DFT results

thermal atomic layer deposition of Mo on Mo(110) from MoO<sub>2</sub>F<sub>2</sub> and CO, with MoO<sub>2</sub>F<sub>2</sub> dosed first, doses: 10 Pa for 2 s then 100 Pa for 10 s, with 5 s purges / a mean-field microkinetic model on optB88-vdW//rev-vdW-DF2 (worse than guessing on published processes) (remark: this model missed its lab check; saturation is unsure, as dense layers rebuild the surface; no growth of Mo, with solid MoO2 favoured; that may be false, as this functional puts deposition too far uphill; not yet steady) / net growth per cycle (GPC) of Mo at 100 °C 0.0085 atoms/nm²